Formula & Symmetry & Functional & Result \\
\hline
C15H21NO2 & P-1, triclinic & r²SCAN+rVV10 shifted to the HSE06 gap & refractive index at 589 nm in a direction 44° from the b axis 1.59; refractive index at 589 nm in a direction 39° from the a axis 1.74; index of refraction at 589 nm for light polarized 39° from the c-axis 1.79 \\
SrIrZn3 & P4/nmm, tetragonal & r²SCAN & resistivity × MFP, worst axis 20.7 ×10⁻¹⁶ Ω m² \\